According to SevenNet-0+D3(BJ) (machine-learned potential), tetragonal Sr2TiPtO6 [I4/m] (remark: without LO-TO splitting) has a highest optical phonon frequency at Γ of 824 cm^-1. At the r2SCAN level, In substituting for Si in Nb4AlSiC2 [P-6m2] (1 in 4) shows an a-axis length of 3.145 Å, a cell length c of 13.50 Å, an average bond length at the dopant site (6 nearest neighbors) of 2.810 Å and a relative variation of the volume per atom of 1.574 %. According to mBEEF, rhombohedral LaScAu4In2 [R-3m] has a near-Fermi-level density of states (DOS, window half-width ≈ 0.4 eV) of 0.434 states/eV per atom. According to PBEsol, ScSe [P63/mmc] has a near-Fermi-level density of states (DOS, window half-width ≈ 0.4 eV) of 0.674 states/eV per atom. At the vdW-DF2 level, the rhombohedral Sr2AuN (11-20) surface [R-3m] (d_slab = 5.7 Å) (remark: doubtful: it includes the strain energy of another functional's geometry) shows a surface energy σ of 0.75 J m⁻². Experiment gives WO3 (hexagonal, P6/mmm) an optical gap of 3.17 eV (nanostructure, hydrothermal nanosheet film grown with 20% ethanol, UV-Vis Tauc plot). At the HSEsol level, h-tungsten trioxide [P6/mmm] shows a theoretical energy gap of 1.62 eV. At the PBEsol level, Mg-site Cd in orthorhombic Mg2Pd8Zn [Cmmm] (substitution level 1/6) shows a substitution energy E_sub of 0.81 eV. According to WC, the trigonal Sn3Ge4C (11-20) surface [P3m1] (d_slab = 6.1 Å) (remark: doubtful: it includes the strain energy of another functional's geometry) has a surface energy σ of 0.50 J m⁻². At the r2SCAN level, Pt-site Mn (site 3 of 3) in tetragonal Fe4Pt5Ni [P4/mmm] (10% Mn-doped) shows a near-Fermi-level density of states (DOS, window half-width ≈ 0.4 eV) of 0.748 states/eV per atom, a spin polarization near E_F of -57.90 %, a total magnetic moment per cell of 33.92 μB and a maximum local spin moment of 3.875 μB. According to HISS, the tetragonal SrMoNiP2 (100) surface [I-4m2] (d_slab = 5.8 Å) (remark: doubtful) has a WF of 3.95 eV. At the PBEsol level, a neutral Al-on-Cu antisite defect (site 1 of 2) in hexagonal MgCu6Al [P-6m2] (24-atom host supercell, chemical potentials taken from the elemental phases) (remark: doubtful) shows an energy of formation of -0.01 eV. According to PBEsol, a neutral Sb-on-Pt antisite defect (site 1 of 5) in triclinic LaPt5Sb [P-1] (42-atom host supercell, chemical potentials taken from the elemental phases) has an energy of formation of -0.06 eV. According to r2SCAN, the monoclinic AuSn4Sb (001) surface [C2/c] (d_slab = 11.8 Å) has a WF of 4.22 eV. At the PBEsol level, tetragonal W5Ta4 [I4/mmm] shows a volume of 16.4 Å3/atom. At the r2SCAN level, monoclinic MgZnCdS2Se [Cc] shows a strong-absorption onset (α = 10 μm⁻¹) of 3.891 eV, a power reflection coefficient at 589 nm of 17.58 %, a refractive index at 589 nm of 2.444, an imaginary refractive index (589 nm) of 0.000, a refractive index at 193 nm of 2.398 and an imaginary refractive index (193 nm) of 1.504. At the r2SCAN level, the (100) surface of Cu2GeSe3 [Cmc21] (11.7 Å film) shows an electron affinity (EA) of 4.27 eV. At the PBEsol level, Zn substituting for Ag in CsRb2Ag3Bi2 [R-3m] (1 in 12) (remark: doubtful) shows a substitution energy E_sub of 0.55 eV. At the HSE06 level, monoclinic ZnCdHgO3 [C2/m] shows a theoretical energy gap of 1.64 eV. At the HSE06 level, orthorhombic FeNiB [Pmma] shows a near-Fermi-level density of states (DOS, window half-width ≈ 0.4 eV) of 0.306 states/eV per atom, a spin polarization near E_F of -47.67 % and a maximum local spin moment of 3.054 μB. According to r2SCAN+D3(BJ)-ATM, tetragonal Hf6TiN7 [I4/mmm] has a near-Fermi-level density of states (DOS, window half-width ≈ 0.4 eV) of 0.324 states/eV per atom. According to MACE-MPA-0 (machine-learned potential), hexagonal ReCoSi [P-62m] has an enthalpy of formation of -0.31 eV atom⁻¹. According to r2SCAN, Mg-site In (next to 8 Mg and 4 Sc) in tetragonal Mg5Sc4 [I4/mmm] (5% In-doped) has an a-axis length of 9.440 Å, a cell length c of 4.723 Å, an average bond length at the dopant site (12 nearest neighbors) of 3.167 Å and a relative variation of the volume per atom of -0.578 %. According to PBEsol, a neutral P-on-B antisite defect (site 3 of 5) in rhombohedral B5N3P2 [R3m] (40 atoms/cell) has a near-Fermi-level density of states (DOS, window half-width ≈ 0.4 eV) of 0.112 states/eV per atom. At the r2SCAN level, the (100) surface of Zr2Rh2Au [P4/mbm] (7.3 Å film) (remark: doubtful: the cells may differ in a second way, such as a distortion that only some of them made, so their differences needn't come from the stated change) shows a near-Fermi-level density of states (DOS, window half-width ≈ 0.2 eV) of 0.693 states/eV per atom.